Computed values

Crystal & Space group & Case & Theory & Remark & Result \\
\hline
OH elimination from gaseous Sb(OH)$_{3}$⁺ yielding Sb(OH)$_{2}$⁺ & - & - & ωB97M-V//ωB97X-D3(BJ) & not checked against measurements & fragmentation energy at 0 K 1.43 eV \\
Ti$_{5}$Si$_{3}$(0001), Si/Ti-terminated: CN* → C* + N* & - & - & harmonic transition-state theory on RPBE//rev-vdW-DF2 & the program warned about an electronic state & log10 k$_{fwd}$ (s⁻¹) at 200 °C -3.5; log10 k$_{fwd}$ (s⁻¹) at 300 °C -0.6; log10 k$_{fwd}$ (s⁻¹) at 400 °C 1.4 \\
diamond cubic Si & - & complex of substitutional N and a single vacancy, μ$_{tot}$(q = +1) = 0 μB, μ$_{tot}$(q = 0) = 1 μB & DFT (r2SCAN) & the carrier changes its orbital on the way; a real capture probably passes through an excited state; such barriers missed their lab check, and real ones can be far lower & Marcus barrier for conduction-band electron capture by the +1 charge state 0.56 eV; hole capture barrier E$_{b}$ (classical, CCD, initial charge state q = 0) 0.02 eV; Marcus barrier for hole capture in charge state 0 0.01 eV \\
reaction 2 Al(CH3)3(g) + 5 MoO2I2(g) → Mo(s) + 4 MoOI2(g) + 2 AlI(g) + 6 CO(g) + 9 H2(g) & - & - & ωB97M(2) with measured sublimation enthalpies & the same calculation in ωB97M-V missed its lab check & ΔH_298K for the reaction 15.40 eV \\
vacancy-compensated Sr-doped HfO$_{2}$ (monoclinic, P21/c) with 3.12% Sr on cation sites and 1.56% vacancies on O sites & - & zero stress, one Hf$_{31}$SrO$_{63}$ special quasirandom structure (SQS) & DFT (LDA) & not checked against measurements & shortest lattice parameter of the pseudocubic cell 5.059 angstrom; intermediate pseudocubic lattice parameter 5.155 angstrom; longest cell edge in the pseudocubic setting 5.227 angstrom \\
amorphous In-Ga-Zn oxide (In:Ga:Zn = 2:1:2) & - & Zn atom (neighbours O at 1.97, 1.97, 1.98 and 2.16 Å; nearest metal Ga at 2.69 Å; 2.2 Å from the defect) at an O vacancy (charge +2; the missing O was bonded to 1 Ga and 3 Zn; nearest metals Ga at 1.8 Å, Zn at 2.0 Å, Zn at 2.2 Å, Zn at 2.7 Å and In at 3.6 Å) & r2SCAN ΔSCF & not checked against measurements; a learned potential made the glass; without the cell's charged background, about 0.2 eV higher per unit of positive charge & Zn 2p XPS binding energy shift vs. the mean over Zn atoms in the defect-free film 0.49 eV \\
polar dissociation of an isolated CoF(OH) molecule to Co(OH)⁺ and F⁻ by electron impact & - & - & PBE0-D3(BJ)//ωB97X-D3(BJ) & not checked against measurements & thermodynamic threshold energy at 0 K 9.99 eV \\
ordered Hf$_{0.5}$Zr$_{0.5}$O$_{2}$ & No. 7 & interstitial Pd (Pd$_\text{i}$) diffusion, an ordered alloy, path: the lowest for long-range travel along one line, charge +2 & hybrid DFT (HSE06) & a rival form or path lies close; not checked against measurements & migration volume ΔV$_{m}$ = ∂E$_{m}$/∂P 5.8 Å3; strain derivative of the migration barrier for biaxial strain in the (001) plane (tensile positive) -68 meV/%; strain derivative of the migration barrier for uniaxial stress along [100] (tensile strain positive) -27 meV/% \\
polar orthorhombic HfO$_{2}$ whose cation sites are 6.25% Al and 3.12% Ce, with 1.56% of the O sites vacant to compensate & - & fully relaxed, one Hf$_{29}$Al$_{2}$CeO$_{63}$ SQS, lowest unconstrained polarization switching pathway found for 32 f.u. & HSE06 on r2SCAN+rVV10 geometries & not checked against measurements & energy barrier for polarization reversal 32.2 meV per formula unit \\
clean Ru(0001) vs. SiOCH modelled as methylated a-SiO$_{2}$ with 2.8 Si-CH$_{3}$/nm² and 1.4 OH/nm² & - & initial uptake of (1,3-cyclohexadiene)(p-cymene)ruthenium with no inhibitor, under 10 Pa of precursor & transition-state theory on optB88-vdW//r2SCAN+rVV10 (no better than guessing on published processes) & r2SCAN+rVV10 missed its lab check on sticking probabilities; first steps on ideal surfaces, not a film's selectivity; one patch of a glass that a learned potential made; the limits are for a further step that takes 1 s or no time; the slab may have a lower form; this approach missed its lab check on selectivity; uptake on Ru(0001) may be too high; uptake on SiOCH may be too low & lower limit of log10 of the uptake-rate ratio Ru(0001)/SiOCH at 150 °C 5.0; lower limit of log10 of the uptake-rate ratio Ru(0001)/SiOCH at 250 °C 5.4; lower limit of log10 of the uptake-rate ratio Ru(0001)/SiOCH at 350 °C 5.7; upper bound on log10 of the uptake-rate ratio, Ru(0001) to SiOCH, at 150 °C 10.7; upper bound on log10 of the uptake-rate ratio, Ru(0001) to SiOCH, at 250 °C 12.5; upper bound on log10 of the uptake-rate ratio, Ru(0001) to SiOCH, at 350 °C 13.7 \\
bond scission in CH$_{3}$CH* to give CH$_{3}$* and CH* on ZrSi$_{2}$(021) with Si termination (axis convention c < a < b) & - & - & harmonic transition-state theory on optB88-vdW//rev-vdW-DF2 & the same calculation in rev-vdW-DF2 missed its lab check on barriers & log10 k$_{fwd}$ (s⁻¹) at 200 °C -6.5; log10 k$_{fwd}$ (s⁻¹) at 300 °C -3.1; log10 k$_{fwd}$ (s⁻¹) at 400 °C -0.7; common logarithm of the rate constant of the back reaction in s⁻¹ per site, at 300 °C and unit coverages -10.5 \\
tetragonal P42/nmc phase of ZrO$_{2}$ with 6.25% of its cations replaced by La, one adjacent cation plane after another along the c axis of the polar phase, and 1.56% of its O atoms removed for charge neutrality & - & relaxed lattice, Zr$_{30}$La$_{2}$O$_{63}$ simulation cell & DFT (r2SCAN) & not checked against measurements & orientationally averaged ε$_{∞}$ 5.03 \\
cubic In$_{2}$O$_{3}$ & - & substitutional Ge impurity at the In site, +1 charge state, on the S$_{6}$ indium site & DFT-PBEsol & - & on-site force constant of Ge along the softest direction 15.6 eV/Å²; intermediate principal on-site spring constant k$_{mid}$ of germanium 20.8 eV/Å²; largest eigenvalue of the on-site force-constant matrix of Ge 20.8 eV/Å² \\
otherwise bare Ge(001)-(2×1) & - & reaction Cl* + H* → HCl(g) (recombinative desorption) at the two atoms of one dimer (Ge-Cl and Ge-H), 2.56 nm² surface cell & rev-vdW-DF2//r2SCAN+rVV10 & not checked against measurements & energy change of reaction, final state = separated products 1.59 eV; reaction energy to the adsorbed products, before desorption 1.34 eV; desorption energy E$_{des}$ (gaseous product) 0.25 eV \\
amorphous Al$_{2}$O$_{3}$ with 7.2 OH/nm² & - & reaction C4H12NSi* + H2 → C4H13NSi + H* at a full inhibitor layer of bis(dimethylamino)dimethylsilane (bound by SiMe2(NMe2)2 + H* → SiC4H12N* + C2H7N; 1.8 per nm²), 1.11 nm² supercell & r2SCAN+rVV10 & this method missed its lab check on layers' densities and losses; one patch of a glass that a learned potential made; the slab has a lower form & ΔE‡ (from the adsorbed state) 2.56 eV; saddle-point energy relative to the isolated reactants 2.46 eV; E(adsorbed products) − E(separated reactants) 1.44 eV; energy of the separated products relative to the separated reactants 2.18 eV; ΔE$_{rxn}$ (separated reactants → separated products, surface annealed) 2.03 eV; desorption energy E$_{des}$ of the gas-phase product 0.74 eV \\
the gas-phase dissociative ionization e⁻ + Si(O)Me2 → Si(O)Me + CH3⁺ + 2 e⁻ & - & - & PBE0-D3(BJ)//ωB97X-D3(BJ) & not checked against measurements & thermodynamic threshold energy at 0 K 13.52 eV \\